Relaxed structures from a DFT study of interstitial H near the interface of amorphous Al2O3 on monolayer MoS2

They can include metastable forms and reference structures, such as a clean host or a free molecule. Learned potentials proposed many of the starting structures, and made any amorphous part.

A periodic cell (Al120H17Mo32O188S64, charge -1), relaxed in HSE06+D3(BJ):
421
Lattice="12.6898 10.9897 0 -12.6898 10.9897 0 0 0 19.6064" pbc="T T T"
S 0.447 1.719 1.643
S 2.048 4.445 1.61
S -4.296 4.45 1.587
S -1.114 4.45 1.584
S -5.879 7.197 1.6
S -2.718 7.209 1.59
S 0.468 7.195 1.57
S 3.649 7.183 1.584
S 6.81 7.187 1.599
S -10.62 9.935 1.594
S -7.451 9.943 1.595
S -1.155 9.948 1.607
S 2.064 9.938 1.593
S 5.231 9.94 1.586
S 8.394 9.94 1.59
S -4.294 9.951 1.606
S -9.04 12.696 1.591
S -5.871 12.695 1.606
S -2.714 12.694 1.609
S 3.641 12.697 1.588
S 6.809 12.694 1.587
S 9.979 12.691 1.591
S -7.462 15.432 1.599
S -4.293 15.43 1.604
S -1.118 15.433 1.599
S 2.043 15.433 1.615
S 5.221 15.436 1.592
S -2.717 18.187 1.59
S 0.469 18.178 1.573
S 3.65 18.174 1.586
S -1.15 20.929 1.598
S 0.44 12.713 1.653
Mo -2.705 3.542 3.124
Mo 3.638 3.531 3.138
Mo -4.292 6.277 3.129
Mo -1.12 6.288 3.11
Mo 2.054 6.285 3.121
Mo 5.222 6.27 3.137
Mo -9.035 9.013 3.123
Mo -5.872 9.031 3.141
Mo -2.715 9.031 3.147
Mo 0.45 9.023 3.111
Mo 3.651 9.013 3.121
Mo 6.813 9.027 3.13
Mo 9.974 9.027 3.137
Mo -10.631 11.781 3.122
Mo -7.462 11.776 3.134
Mo -1.135 11.773 3.148
Mo 2.056 11.781 3.124
Mo 5.223 11.775 3.124
Mo 8.39 11.773 3.125
Mo 11.558 11.768 3.136
Mo -5.88 14.521 3.148
Mo -2.704 14.526 3.147
Mo 3.638 14.521 3.138
Mo 6.809 14.522 3.131
Mo -4.293 17.263 3.134
Mo -1.12 17.274 3.116
Mo 2.056 17.273 3.125
Mo 5.225 17.261 3.135
Mo 0.452 20.01 3.109
Mo 0.461 3.551 3.156
Mo -4.294 11.778 3.152
Mo 0.461 14.542 3.168
S -10.645 9.923 4.613
S 2.044 9.924 4.616
S 0.464 1.699 4.671
S -4.29 4.445 4.669
S -1.129 4.482 4.653
S 2.056 4.467 4.677
S -5.876 7.192 4.671
S -2.7 7.192 4.662
S 0.464 7.199 4.653
S 3.636 7.191 4.668
S 6.811 7.195 4.669
S -7.465 9.944 4.672
S -4.294 9.946 4.694
S -1.117 9.937 4.676
S 5.224 9.943 4.664
S 8.393 9.946 4.674
S -9.051 12.683 4.661
S -5.884 12.69 4.689
S -2.707 12.697 4.689
S 0.466 12.69 4.682
S 3.641 12.682 4.659
S 6.807 12.689 4.667
S 9.977 12.698 4.655
S -7.471 15.432 4.681
S -4.291 15.438 4.687
S 5.225 15.431 4.675
S -1.128 15.473 4.671
S 2.061 15.457 4.684
S -2.701 18.184 4.662
S 0.466 18.189 4.655
S 3.64 18.18 4.67
S -1.118 20.925 4.666
H -10.743 10.627 6.601
H 1.902 10.651 6.617
H -4.401 7.025 6.787
H 8.234 7.171 6.788
H 9.027 13.003 7.084
O -1.322 3.5 7.337
H -9.505 13.304 7.348
H 3.187 13.299 7.325
O -1.18 14.416 7.311
O 2.211 2.619 7.374
O 2.233 13.608 7.368
O -10.45 10.89 7.481
O 2.223 10.908 7.488
O -2.14 9.12 7.642
O -2.131 20.096 7.649
O -1.056 6.56 7.688
O -4.197 6.898 7.721
O -1.04 17.52 7.674
O -4.222 17.948 7.699
O -0.368 0.629 7.841
O -0.381 11.639 7.83
O -3.353 12.604 7.767
O -8.033 13.025 7.782
O 4.729 13.029 7.797
O 0.724 8.884 7.856
O 9.434 12.631 7.867
O 0.74 19.862 7.861
Al -1.693 12.936 8.033
O -6.139 15.589 7.96
O 6.618 15.558 8.002
O 3.811 4.789 8.104
Al -0.701 4.878 8.125
O 1.05 5.332 8.061
Al -0.657 15.823 8.1
O 3.831 15.76 8.133
O 1.089 16.322 8.071
Al 1.309 1.301 8.244
Al -1.459 2.02 8.176
Al -2.468 7.54 8.183
Al -0.716 9.886 8.208
Al -2.459 18.498 8.159
Al -0.701 20.84 8.223
Al 0.745 7.136 8.295
O 2.703 7.573 8.309
Al 1.274 12.329 8.261
H -3.695 15.224 8.338
Al 0.759 18.106 8.298
O 2.712 18.55 8.332
O -8.195 9.881 8.427
O 4.534 9.908 8.425
Al -7.48 14.592 8.39
Al 5.234 14.599 8.419
Al 2.175 4.05 8.475
Al -10.193 9.359 8.481
Al 2.47 9.375 8.468
Al 2.163 15 8.531
Al -5.595 6.078 8.608
O -7.104 7.131 8.587
O 5.582 7.147 8.57
Al -5.597 17.072 8.575
Al -7.596 11.595 8.699
Al 5.15 11.604 8.71
Al 3.932 6.415 8.76
Al 3.931 17.384 8.782
H -3.365 15.589 8.9
O -5.94 12.036 9.13
O 6.825 12.063 9.146
O 0.47 2.752 9.224
Al -4.189 12.367 9.236
O 0.618 13.825 9.258
Al -7.204 8.726 9.364
Al 5.492 8.733 9.359
Al 8.545 12.39 9.406
O -10.363 12.081 9.679
O 2.358 12.079 9.678
O -1.084 15.8 9.834
O -1.843 1.922 9.932
O -1.129 4.818 9.854
O -2.596 7.199 9.884
O -1.734 12.902 9.87
O -2.59 18.16 9.861
O 0.222 7.302 9.998
O -0.684 9.898 9.995
O 0.221 18.293 9.997
O -0.679 20.888 10.007
O -3.35 11.06 10.147
O 2.613 3.751 10.156
O -5.838 9.35 10.22
O 6.856 9.358 10.225
O -10.557 9.641 10.244
O 2.144 9.633 10.237
O 9.356 11.015 10.15
O -7.45 14.374 10.178
O 5.297 14.393 10.213
O 2.7 14.736 10.2
O -5.106 6.187 10.307
O -5.114 17.181 10.276
O 3.683 6.159 10.518
O -7.875 11.507 10.51
O 4.857 11.523 10.518
O 3.708 17.15 10.545
O -4.681 13.526 10.565
O 8.036 13.563 10.637
Al -0.84 14.224 10.605
Al 1.605 2.381 10.658
Al -0.907 3.26 10.669
Al -1.173 6.395 10.741
Al 1.68 13.377 10.684
Al -1.161 17.355 10.72
Al -1.481 11.303 10.762
Al 11.206 11.272 10.805
Al -6.468 12.898 10.819
O -8.068 8.57 10.888
O 4.628 8.57 10.88
Al 0.551 8.847 10.891
Al 3.119 11.105 10.944
Al 6.222 12.913 10.859
Al 0.56 19.821 10.9
Al -4.482 10.124 11.033
Al -9.592 11.113 10.957
Al 3.991 4.446 11.092
Al 8.213 10.09 11.056
Al 4.029 15.447 11.132
Al -3.767 7.138 11.295
Al -3.757 18.101 11.272
O 0.12 0.939 11.395
O 0.16 11.901 11.389
Al 3.399 7.561 11.622
Al 3.405 18.547 11.64
Al -7.078 9.963 11.718
Al 5.624 9.962 11.719
Al -5.846 16.576 11.746
O 0.492 3.248 11.836
Al -5.845 5.603 11.784
O -3.558 8.837 11.788
O 9.154 8.808 11.78
O 0.518 14.221 11.846
O -2.125 3.53 12.019
O -5.652 11.167 11.966
O 7.067 11.168 11.979
Al -3.833 14.075 11.97
O -2.112 14.489 11.966
O -2.459 6.229 12.09
O 1.74 7.93 12.127
O -10.097 12.651 12.146
Al 8.855 14.111 12.061
O -2.448 17.196 12.068
O 1.741 18.908 12.13
O -0.133 5.698 12.241
O 2.632 12.648 12.167
O -0.121 16.679 12.234
O 5.321 4.964 12.263
O -0.66 8.41 12.296
O 5.331 15.963 12.31
O -0.65 19.409 12.309
O -8.807 10.33 12.427
O 3.901 10.33 12.42
O -2.045 10.828 12.463
O 10.624 10.818 12.486
O 2.869 4.382 12.627
O -6.811 13.269 12.585
O 5.898 13.272 12.619
O -4.959 15.281 12.615
O -4.967 4.315 12.671
O -4.945 6.792 12.728
O 7.75 6.772 12.693
O 2.881 15.379 12.66
Al 0.745 1.546 12.913
Al -2.177 9.114 12.942
Al 0.748 12.531 12.903
Al -1.736 15.884 13.036
Al -2.177 20.085 12.955
Al 1 4.436 13.086
Al -1.736 4.939 13.072
Al 0.442 7.171 13.112
O -3.856 12.786 13.149
Al 1.005 15.418 13.091
Al 0.437 18.15 13.115
O -6.488 9.031 13.153
O 6.217 9.031 13.151
O 8.841 12.79 13.192
O 4.001 7.142 13.3
O 3.994 18.133 13.322
Al -5.592 12.241 13.565
Al 7.104 12.241 13.598
Al -9.491 13.704 13.602
Al 3.203 13.704 13.628
Al -6.59 14.795 13.639
Al -2.359 12.04 13.665
Al 10.331 12.028 13.699
Al 6.101 14.802 13.684
O -11.283 11.031 13.793
O 1.417 11.031 13.793
Al -9.55 10.84 13.87
Al 3.15 10.848 13.86
Al 3.385 5.6 13.986
Al 3.378 16.593 14.012
Al -4.55 16.688 14.041
O -0.688 1.552 14.084
O 1.475 2.864 14.128
Al -4.559 5.723 14.082
O 1.553 5.885 14.121
Al -7.783 8.423 14.136
Al 4.911 8.421 14.124
O -0.682 12.536 14.078
O 1.48 13.848 14.141
O 1.543 16.875 14.137
O -0.503 4.351 14.295
O -3.035 4.793 14.29
O -0.504 15.331 14.284
O -3.032 15.758 14.261
O 4.348 3.884 14.448
O -3.211 8.666 14.411
O 9.47 8.676 14.415
O 4.357 14.867 14.479
O -8.953 12.298 14.646
O -0.604 7.157 14.65
Al -5.197 9.155 14.705
Al 7.497 9.15 14.718
O 3.749 12.293 14.66
O -6.104 16.228 14.749
O -0.614 18.15 14.652
O -5.733 10.913 14.754
O 6.959 10.909 14.773
O -5.8 13.603 14.774
O 6.9 13.605 14.807
O 6.582 16.237 14.793
O -9.021 9.518 14.927
O 3.671 9.516 14.914
O -0.958 9.769 14.938
O -0.965 20.762 14.952
Al -12.417 10.96 15.114
Al 0.27 10.966 15.101
O -2.904 11.429 15.174
O 9.783 11.427 15.205
Al -0.092 2.841 15.375
O 6.034 8.251 15.45
Al -0.089 13.825 15.368
O -6.655 8.252 15.457
Al 0.069 5.651 15.64
Al 0.067 16.635 15.633
O -4.186 17.549 15.639
O -4.189 6.569 15.68
Al -2.524 7.126 15.71
Al -2.521 18.106 15.698
O 3.646 5.858 15.783
O 3.641 16.844 15.803
Al -2.76 4.351 16.013
Al -0.144 8.395 15.976
Al -2.64 9.8 15.969
Al 10.046 9.795 15.991
Al -2.76 15.332 15.985
Al -0.148 19.379 15.983
O -1.875 2.821 16.221
Al 4.449 4.333 16.201
O 1.166 9.638 16.205
O -1.873 13.807 16.206
Al 4.448 15.323 16.231
O 1.166 20.624 16.204
O 0.521 1.311 16.259
O 0.519 12.297 16.256
O -1.661 5.671 16.378
O -4.431 9.63 16.37
O 8.257 9.624 16.388
Al -8.591 12.437 16.388
Al 4.1 12.434 16.404
O -1.665 16.651 16.365
O 0.693 4.125 16.458
Al -9.794 9.538 16.502
Al 2.898 9.538 16.49
Al -5.645 13.748 16.532
O 0.69 15.112 16.456
Al -5.563 16.501 16.524
Al -5.565 5.513 16.563
O 0.978 7.014 16.584
Al -5.602 11.019 16.587
Al 7.088 11.014 16.608
Al -2.826 12.385 16.639
Al 7.046 13.747 16.567
O 0.97 18 16.591
O -1.796 8.345 16.741
Al 9.866 12.385 16.667
O -4.331 15.122 16.729
O -1.803 19.324 16.743
O 3.382 3.028 16.796
O -4.329 4.136 16.763
O -6.935 12.31 16.842
O 3.38 14.013 16.815
O 5.756 12.307 16.864
O -6.755 15.083 16.998
O 5.934 15.082 17.033
Al 2.649 6.622 17.076
Al -7.096 8.082 17.145
Al 5.596 8.076 17.138
O -4.515 12.435 17.096
O 8.176 12.431 17.124
Al 2.639 17.61 17.091
O -9.661 11.204 17.194
O 3.029 11.197 17.198
O -9.037 8.141 17.295
O 3.66 8.141 17.283
O -2.115 10.99 17.447
O 10.578 10.987 17.471
Al 1.995 3.84 17.588
O -6.341 6.66 17.632
O 6.36 6.652 17.606
Al 1.983 14.822 17.595
O -6.718 9.786 17.652
O 5.973 9.778 17.658
Al -11.304 11.797 17.679
Al 1.378 11.783 17.675
H -1.35 10.863 18.029
H 11.348 10.859 18.047
O 2.623 5.311 18.183
O 2.61 16.293 18.193
H -7.196 10.215 18.364
H 5.476 10.204 18.359
O 1.566 2.385 18.55
O 1.552 13.363 18.55
O -12.322 10.86 18.695
O 0.358 10.857 18.7
H 0.607 10.045 19.134
H 0.636 21.07 19.173
H 1.066 2.392 19.381
H 1.054 13.364 19.382
